Calculated properties

Calculations on CaLa$_{2}$Gd$_{2}$MgSi$_{2}$O$_{12}$ (I4$_{1}$/acd) with r2SCAN (remark: the magnetic order is undecided) yield a net magnetic moment μ of 0.70 Bohr magnetons per atom.
With r2SCAN, we obtain for ZnBe$_{4}$O$_{5}$ (Cmc2$_{1}$) a net magnetic moment μ of 0.00 Bohr magnetons per atom.
Calculations on CsPaS$_{3}$ (Pm$\bar{3}$m) with r2SCAN yield a clamped-ion permittivity ε$_{∞}$ computed with the r2SCAN functional of 7.38.
Calculations on a (111)-oriented CsRbPdGe$_{2}$ surface (C2) with r2SCAN+rVV10 yield a surface energy γ of 0.36 J/m^2.